First-principles data

At the r²SCAN+rVV10 level, ordered AgInSe1.5S0.5 (C2) shows a bulk modulus of 37 GPa.

According to r²SCAN shifted to the HSE06 gap, LiScOS (P21/c) has a refractive index at 589 nm (nearly perpendicular to the bc plane) of 2.16, a refractive index at 589 nm (along b) of 2.24 and a refractive index at 589 nm (at 4° from c) of 2.25.

According to r²SCAN+U, LiNiPaO4 (Imma) has a formation energy of -2.7 eV/atom.

At the r²SCAN level, Ba4Hf3O10 (I4/mmm) shows a gap slope with pressure of 14.4 meV/GPa, a computed gap slope with log volume of -2.05 eV, a computed least direct gap slope with log volume of -0.50 eV and a hydrostatic bulk modulus of 143 GPa.

At the r²SCAN level, GdFeCoSi2 (I-4m2) shows a magnetisation of 1.08 T and a spin polarisation at Fermi level of 1 %.

According to r²SCAN, Mo2Pd3Pt (Pmm2) has an interband ε2 (0.5 eV) of 48, an interband ε2 (0.75 eV) of 47, an interband ε2 (1 eV) of 56, an interband ε2 (1.25 eV) of 44, an interband ε2 (1.5 eV) of 35 and an interband ε2 (2 eV) of 32.

At the r²SCAN shifted to the HSE06 gap level, Rb3Ac3PuO8 (R-3m) shows an onset of direct absorption at 1 per μm of 3.32 eV, a computed onset above band gap of 0.32 eV, an onset of direct absorption at 10 per μm of 5.87 eV, a direct absorption at 589 nm of 0.00 per μm and an efficiency of an ideal solar cell 0.5 μm thick by direct absorption of 1.3 %.

At the r²SCAN level, Na4(AsO4)(OH) (Pnma) shows a nearest neighbours (H–O) of 0.96 Å, a nearest neighbours (As–O) of 1.69 Å and a nearest neighbours (Na–O) of 2.30 Å.

At the r²SCAN+U+rVV10 level, MnSO3·3H2O (P21/c) shows an electron mass (at 16° from a) of 4.5 m_e, an electron mass (at 16° from the normal to the ab plane) of 7.5 m_e and an electron mass (along b) of 13 m_e.

At the r²SCAN level, Fe5Pt (Cmmm) shows an interband ε2 (3 eV) of 14 and an interband ε2 (5 eV) of 5.8.

According to r²SCAN, Mg5AgAu3 (P63/mcm) has a nearest neighbours (Mg–Au) of 2.70 Å, a nearest neighbours (Mg–Ag) of 2.85 Å and a nearest neighbours (Mg–Mg) of 2.88 Å.

At the r²SCAN level, Rh4Zn2SnGe (P4/mmm) shows a mean Bader charge (Rh) of -0.57 e, a mean Bader charge (Zn) of 0.53 e, a mean Bader charge (Sn) of 0.76 e and a mean Bader charge (Ge) of 0.45 e.

According to r²SCAN, YNiGe2 (Cmcm) (remark: metallic, and in good metals electrons carry most of the heat) has an electronic thermal conductivity by Wiedemann Franz at 300 K of 28 W/(m K), a bulk over shear modulus of 2.46, a longitudinal sound speed of 4.95 km/s, a transverse sound speed of 2.54 km/s, a mean sound speed of 2.85 km/s, a Debye temperature of 326 K and a minimum lattice thermal conductivity of 0.83 W/(m K).

At the r²SCAN level, BaCuZn4 (C2/m) shows a mean Bader basin volume (Ba) of 27.6 Å³, a mean Bader basin volume (Cu) of 17.6 Å³ and a mean Bader basin volume (Zn) of 19.2 Å³.

According to r²SCAN, IrP3O9 (Cc) has an elastic constant (C11) of 122 GPa, an elastic constant (C12) of 58.8 GPa, an elastic constant (C13) of 39.1 GPa, an elastic constant (C22) of 149 GPa, an elastic constant (C23) of 59.9 GPa and an elastic constant (C33) of 90.5 GPa.

At the r²SCAN level, Hf3Zr4Fe2 (P-1) shows a largest spin moment within a sphere of 1.62 μB.